With DD-r2SCAN, we obtain for a lanthanum dopant on a zirconium site paired with a phosphorus dopant on a silicon site in zircon (ZrSiO4) (most favourable atomic arrangement for each defect charge) (remark: not checked against measurements) a defect relaxation volume for q = 0 of 15.5 Å3, a dE_f/dε for biaxial strain in the (001) plane, tension positive, q = 0 of -357 meV/%, a lowest slope of formation energy vs. tensile strain among defect orientations, uniaxial stress along [100], charge 0 of -172 meV/% and a rate of change of the formation energy with uniaxial-stress tensile strain along [100], q = 0, highest value over orientations of -168 meV/%.
Calculations on a fluorine dopant on an oxygen site paired with a fluorine dopant on an oxygen site in disilicon dinitride oxide (space group Cmc21, #36) (most favourable atomic arrangement for each defect charge) with DD-r2SCAN (remark: the pair may not be bound; not checked against measurements) yield a defect relaxation volume in charge state +2 at EF = E_VBM of -2.0 Å3, a defect relaxation volume in charge state +2 at EF = E_CBM of 18.2 Å3, a rate of change of the formation energy with equibiaxial tensile strain in (001), charge +2, Fermi level at the top of the valence band of 78 meV/% and a strain derivative of the defect formation energy under uniaxial tension along [100], charge state +2, Fermi level at the VBM of 116 meV/%.
With DD-r2SCAN, we obtain for an aluminum dopant on a silicon site paired with an aluminum dopant on a silicon site in 4H-silicon carbide (space group P63mc, #186) (most favourable atomic arrangement for each defect charge) (remark: the pair may not be bound; not checked against measurements) a defect relaxation volume in charge state -2 at EF = E_VBM of 7.8 Å3, a defect relaxation volume in charge state -2 at EF = E_CBM of 6.8 Å3, a rate of change of the formation energy with equibiaxial tensile strain in (001), charge -2, Fermi level at the top of the valence band of -153 meV/%, a minimum ∂E_form/∂ε over orientations, uniaxial tension along [100] with lateral relaxation, charge state -2, Fermi level at Ev of -62 meV/% and a strain coefficient of the formation energy (tension positive) for uniaxial loading along [100] with free lateral relaxation, most positive over orientations, charge -2, Fermi level at EV of -59 meV/%.
Calculations on nickel at an interstitial site in cubic yttrium oxide (space group Ia-3, #206) (at the lowest point of the migration energy curve) with PBEsol (remark: not checked against measurements) yield a defect relaxation volume in charge state +2 at EF = E_VBM of 5.4 Å3 and a defect relaxation volume in charge state +2 at EF = E_CBM of 13.6 Å3.
Calculations on substitutional selenium paired with fluorine at an interstitial site in diamond cubic silicon (space group Fd-3m, #227) (most favourable atomic arrangement for each defect charge) with HSE06 yield a defect relaxation volume for q = 0 of 14.8 Å3, a lower bound over defect orientations of the formation energy change per unit tensile biaxial strain in the (001) plane, defect charge 0 of -118 meV/%, a largest (most positive or least negative) strain derivative of the formation energy among defect orientations, (001) biaxial tension, q = 0 of -106 meV/%, a lowest slope of formation energy vs. tensile strain among defect orientations, uniaxial stress along [110], charge 0 of -113 meV/% and a rate of change of the formation energy with uniaxial-stress tensile strain along [110], q = 0, highest value over orientations of 3 meV/%.
With HSE06, we obtain for Al on Zr's site next to Ta on Hf's site in HfZrO4 (space group Pc) (an ordered alloy, in its lowest form at each charge) (remark: not checked against measurements) a defect relaxation volume in charge state -2 at EF = E_VBM of 1.3 Å3, a defect relaxation volume in charge state -2 at EF = E_CBM of -2.2 Å3, a rate of change of the formation energy with equibiaxial tensile strain in (001), charge -2, Fermi level at the top of the valence band of -25 meV/% and a strain derivative of the defect formation energy under uniaxial tension along [100], charge state -2, Fermi level at the VBM of -2 meV/%.
With r²SCAN, we obtain for vanadium (V, which isn't a vacancy) on B's site in cubic BAs (space group F-43m) (in its lowest form at each charge) (remark: not checked against measurements) a defect relaxation volume for q = 0 of 17.8 Å3, a dE_f/dε for biaxial strain in the (001) plane, tension positive, q = 0 of -240 meV/% and a slope of defect formation energy vs. axial tensile strain, uniaxial stress in the [110] direction, q = 0 of -118 meV/%.
With HSE06, we obtain for substitutional boron paired with substitutional sulfur in diamond (carbon) (most favourable atomic arrangement for each defect charge) a defect relaxation volume for q = 0 of 9.3 Å3, a lower bound over defect orientations of the formation energy change per unit tensile biaxial strain in the (001) plane, defect charge 0 of -612 meV/%, a largest (most positive or least negative) strain derivative of the formation energy among defect orientations, (001) biaxial tension, q = 0 of -418 meV/%, a lowest slope of formation energy vs. tensile strain among defect orientations, uniaxial stress along [110], charge 0 of -392 meV/% and a rate of change of the formation energy with uniaxial-stress tensile strain along [110], q = 0, highest value over orientations of -196 meV/%.
With r²SCAN, we obtain for a copper dopant on a gallium site paired with a sulfur dopant on an arsenic site in cubic gallium arsenide (most favourable atomic arrangement for each defect charge) a defect relaxation volume in charge state -1 at EF = E_VBM of -10.6 Å3, a defect relaxation volume in charge state -1 at EF = E_CBM of -28.3 Å3, a rate of change of the formation energy with equibiaxial tensile strain in (001), charge -1, Fermi level at the top of the valence band of 55 meV/%, a minimum ∂E_form/∂ε over orientations, uniaxial tension along [110] with lateral relaxation, charge state -1, Fermi level at Ev of 26 meV/% and a strain coefficient of the formation energy (tension positive) for uniaxial loading along [110] with free lateral relaxation, most positive over orientations, charge -1, Fermi level at EV of 28 meV/%.
With r²SCAN, we obtain for Si on Al's site next to Ti on Al's site in wurtzite AlN (space group P63mc) (in its lowest form at each charge) (remark: not checked against measurements) a defect relaxation volume for q = 0 of 3.1 Å3, a dE_f/dε for biaxial strain in the (001) plane, tension positive, q = 0 of -138 meV/%, a lowest slope of formation energy vs. tensile strain among defect orientations, uniaxial stress along [100], charge 0 of -70 meV/% and a rate of change of the formation energy with uniaxial-stress tensile strain along [100], q = 0, highest value over orientations of -36 meV/%.
With HSE06, we obtain for a boron dopant on a silicon site paired with a sulfur dopant on an oxygen site in alpha-quartz silica (most favourable atomic arrangement for each defect charge) (remark: not checked against measurements) a defect relaxation volume for q = 0 of 13.4 Å3.
Calculations on nickel at an interstitial site in α-calcium fluoride (at the lowest point of the migration energy curve) with HSE06 (remark: a rival form or path lies close; not checked against measurements) yield a defect relaxation volume in charge state +2 at EF = E_VBM of 21.0 Å3 and a defect relaxation volume in charge state +2 at EF = E_CBM of 45.4 Å3.